Computed values

Within r2SCAN+rVV10, an O vacancy near the interface of orthorhombic HfO2(100) on amorphous SiO2 (1.9 Å into the amorphous SiO2 from interface 1, total charge 0, reaction: Si-Si + H2 → Si-H + H-Si) (remark: one path at one site in one model; may include a change elsewhere in the stack; not checked against measurements) is found to have an IS energy referenced to the separated reactants, neutral site and gas-phase H2 of 0.02 eV and a ΔE_TS vs. neutral site + H2(g) of 2.41 eV.

an O vacancy near the interface of a SiO2 layer on the polar faces of GaN (1.2 Å into the amorphous SiO2 from interface 1, the Ga face, (0001), of GaN against SiO2, total charge 0, reaction: the O vacancy + H2 → 2 H on its cations) was studied in r2SCAN+rVV10 (remark: one path at one site in one model; not checked against measurements), where its IS energy referenced to the separated reactants, neutral site and gas-phase H2 equals -0.23 eV and its energy of the reaction-path end point relative to the neutral site and H2 at infinite separation equals -1.07 eV.

Within r2SCAN, a regular Hf-O bond near the interface of HfSiO4 on Si(001) (1.4 Å into the amorphous HfSiO4 from interface 1, the upper (001) face of Si against HfSiO4, total charge 0, reaction: Hf-O + H2 → Hf-H + H-O) (remark: one path at one site in one model; not checked against measurements) is found to have an IS energy referenced to the separated reactants, neutral site and gas-phase H2 of 0.21 eV, a ΔE_TS vs. neutral site + H2(g) of 2.77 eV and an energy of the reaction-path end point relative to the neutral site and H2 at infinite separation of 2.54 eV.